Simulation summary

Cs₂RhU₃O₁₂ (R-3m) was studied in r2SCAN, where its unsigned on-site spin magnetic moment (Rh, w/ SOC) equals 0.49 μB.
Ca2RuAl3 (R-3m) was studied in r2SCAN, where its volume-normalised absorption cross-section of a small spherical particle in water over 400–700 nm equals 19 μm²/μm³ and its volume-normalised absorption cross-section of a small spherical particle in water over 700–1350 nm equals 6.8 μm²/μm³.